r2SCAN run on hexagonal Si2CGe (P63mc, No. 186), neutral point defect V_Si (4-fold site), 32-atom simulation cell finished: N(E) within ~0.4 eV of EF = 0.148 states/eV per atom
PBEsol run on hexagonal Bi3La5 (P63/mcm, No. 193), neutral point defect La_i, 32-atom simulation cell finished: N(E) within ~0.4 eV of EF = 0.933 states/eV per atom
PBEsol run on TaAsP (C2/m), neutral P-on-As antisite, 36-atom cell finished: N(E) within ~0.4 eV of EF = 0.136 states/eV per atom
PBE run on hexagonal WZrN2 (P-6, No. 174) finished: N(E) within ~0.4 eV of EF = 0.165 states/eV per atom
PBE run on monoclinic Sn3Si5C4 (Pm, No. 6) finished: N(E) within ~0.4 eV of EF = 0.286 states/eV per atom
r2SCAN run on monoclinic Ni2Ti2GeSi (P21/m, No. 11) finished: N(E) within ~0.4 eV of EF = 0.485 states/eV per atom
RPBE run on orthorhombic Al4RuMo (Cmmm, No. 65), point defect In_Al (next to 9 Al, 2 Mo and 3 Ru), substituted fraction x = 1/24 finished: N(E) within ~0.4 eV of EF = 0.823 states/eV per atom
PBEsol run on monoclinic W6C5 (C2/m, No. 12) finished: N(E) within ~0.4 eV of EF = 0.341 states/eV per atom
r2SCAN run on tetragonal Ru2YSi2 (I4/mmm, No. 139), neutral point defect Y_Ru, 25-atom simulation cell finished: N(E) within ~0.4 eV of EF = 0.502 states/eV per atom
AM05 run on hexagonal ReB2 (P63/mmc), P substituting for B, 25% P finished: N(E) within ~0.4 eV of EF = 0.314 states/eV per atom
LDA run on orthorhombic VMo3S2Te6 (Pmm2, No. 25), point defect Bi_Te (next to 2 Mo and 1 V), 8.33% Bi doping (remark: doubtful: the average over energy may be far from the value at the Fermi level itself, and can even change the other way) finished: N(E) within ~0.4 eV of EF = 0.366 states/eV per atom
PBE run on CaCu5-type Ni5Y finished: N(E) within ~0.4 eV of EF = 1.117 states/eV per atom, near-EF spin polarization = -18.24 %, maximum spin magnetic moment on a single atom = 0.242 μB
r2SCAN run on rhombohedral PbSiGe2 (R3m, No. 160) finished: N(E) within ~0.4 eV of EF = 0.139 states/eV per atom
PBEsol run on orthorhombic WTaN2 (Pmm2, No. 25) finished: N(E) within ~0.4 eV of EF = 0.383 states/eV per atom
GFN1-xTB (tight binding) run on monoclinic Ge4Si3C3 (Cm, No. 8), point defect Al_Ge (site 3 of 4), substituted fraction x = 1/12 finished: N(E) within ~0.4 eV of EF = 0.212 states/eV per atom
PBEsol run on TiVO4 (I-4m2) finished: N(E) within ~0.4 eV of EF = 0.445 states/eV per atom, near-EF spin polarization = 84.53 %, maximum spin magnetic moment on a single atom = 0.908 μB
PBE run on monoclinic VTiSiGe (Pm, No. 6), -0.8% biaxial strain in the (010) plane, indexed on the ordered cell finished: N(E) within ~0.4 eV of EF = 0.683 states/eV per atom
r2SCAN run on monoclinic Pt7PdGe4Si4 (Cm, No. 8) finished: N(E) within ~0.4 eV of EF = 0.235 states/eV per atom
MS2 run on trigonal TaSi3C4 (P3m1, No. 156) (remark: doubtful) finished: N(E) within ~0.4 eV of EF = 0.219 states/eV per atom
PBE+rVV10L run on monoclinic IrRu3O8 (C2/m, No. 12) finished: N(E) within ~0.4 eV of EF = 0.549 states/eV per atom
LDA run on body-centered tetragonal indium finished: N(E) within ~0.4 eV of EF = 0.438 states/eV per atom
PBEsol run on rhombohedral Mo3W3Nb (R3m, No. 160), neutral point defect V_Mo (next to 3 Mo, 3 Nb and 2 W), 28-atom simulation cell finished: N(E) within ~0.4 eV of EF = 0.570 states/eV per atom
r2SCAN run on tetragonal ThSbTe (P4/nmm, No. 129), neutral point defect V_Sb, 24-atom simulation cell finished: N(E) within ~0.4 eV of EF = 0.451 states/eV per atom
PBEsol run on hexagonal pentavanadium trisilicide (P63/mcm, No. 193), point defect Mo_V (8-fold site), substituted fraction x = 1/20 finished: N(E) within ~0.4 eV of EF = 0.963 states/eV per atom, near-EF spin polarization = 0.09 %, maximum spin magnetic moment on a single atom = 0.024 μB